{"formula": "orthorhombic Li3RhH4", "sg": "#63", "case": "point defect Ni_Rh, 1 out of 8", "xc": "PBEsol", "calculated maximum gap around the Fermi energy [eV]": 0.283, "calculated E_LUMO − E_HOMO [eV]": 0.000}
{"formula": "Ba2TlNbO6", "sg": "I4/m", "case": "Hg substituting for Tl, 1 in 4", "xc": "N12", "remark": "doubtful", "calculated maximum gap around the Fermi energy [eV]": 1.638}
{"formula": "Sc2Ga2GeO8", "sg": "C2/m", "case": "neutral O vacancy (next to 2 Ga and 1 Ge), 26-atom cell", "xc": "M08-HX", "calculated maximum gap around the Fermi energy [eV]": 5.271, "calculated E_LUMO − E_HOMO [eV]": 5.271}
{"formula": "trigonal InGa3P2As2", "sg": "#156", "case": "point defect V_Ga⁰ (next to 3 As and 1 P), periodic cell with 32 atoms", "xc": "HSE06", "remark": "doubtful: a hybrid seldom loses a moment, so this one has probably kept a false state from its start", "calculated maximum gap around the Fermi energy [eV]": 0.951, "calculated E_LUMO − E_HOMO [eV]": 0.000, "total magnetization of the cell [μB]": 0.000, "largest atomic spin magnetic moment [μB]": 0.000}